At the PET-OMat-S (machine-learned potential) level, In3P2Sb (space group P3m1, trigonal) shows a shear modulus (Hill average) of 24.04 GPa, a Young's modulus (Hill average) of 61.59 GPa, an elastic constant C11 of 79.89 GPa, an elastic constant C12 of 29.77 GPa, an elastic constant C13 of 27.38 GPa and an elastic constant C33 of 93.54 GPa. At the optB88-vdW level, Rb2PtH4 (space group I4/mmm) shows a shear modulus (Hill average) of 7.87 GPa, a Young's modulus (Hill average) of 20.39 GPa, an elastic constant C11 of 23.43 GPa, an elastic constant C12 of 10.96 GPa and an elastic constant C13 of 12.34 GPa. At the CHGNet 0.3.0 (machine-learned potential) level, LiNiO2 (space group P4/mmm) (on the lattice of LiTiO2) shows a shear modulus (Hill average) of 40.12 GPa, a Young's modulus (Hill average) of 106.1 GPa, an elastic constant C11 of 145.3 GPa, an elastic constant C12 of 66.58 GPa, an elastic constant C13 of 71.49 GPa and an elastic constant C33 of 198.0 GPa. At the LDA level, gold(I) iodide (AuI) (space group P42/ncm, tetragonal) shows a shear modulus (Hill average) of 9.82 GPa, a Young's modulus (Hill average) of 25.92 GPa, an elastic constant C11 of 39.88 GPa, an elastic constant C12 of 19.14 GPa and an elastic constant C13 of 15.88 GPa. According to PBEsol, Li2SnWO6 (space group P4/m, tetragonal) has a shear modulus (Hill average) of 86.51 GPa, a Young's modulus (Hill average) of 217.7 GPa, an elastic constant C11 of 227.5 GPa, an elastic constant C12 of 113.3 GPa and an elastic constant C13 of 61.28 GPa. According to SevenNet-0 (machine-learned potential), Ti2Ta2NbIr5 (space group P4/mmm, tetragonal) has a shear modulus (Hill average) of 41.59 GPa, a Young's modulus (Hill average) of 118.3 GPa, an elastic constant C11 of 283.2 GPa, an elastic constant C12 of 225.8 GPa, an elastic constant C13 of 235.5 GPa and an elastic constant C33 of 344.9 GPa. At the MACE-MPA-0+D3(BJ) (machine-learned potential) level, SrTi2B2O7 (space group R32, rhombohedral) shows a shear modulus (Hill average) of 13.06 GPa, a Young's modulus (Hill average) of 37.04 GPa, an elastic constant C11 of 92.80 GPa, an elastic constant C12 of 63.95 GPa, an elastic constant C13 of 60.20 GPa and an elastic constant C33 of 126.2 GPa. At the PBEsol level, ordered InAs0.75P0.25 (space group P-43m, cubic) shows a shear modulus (Hill average) of 27.39 GPa, a Young's modulus (Hill average) of 71.05 GPa, an elastic constant C11 of 82.13 GPa, an elastic constant C12 of 46.42 GPa, an elastic constant C44 of 36.49 GPa and a Poisson's ratio (Hill average) of 0.297.